Calculated properties

r²SCAN, harmonic gives tetragonal Li₂LuYFe₂H₁₂ (I4̄2d) (element: Li) a one-dimensional root-mean-square displacement of lithium at 298 K from r2SCAN of 0.142 angstrom.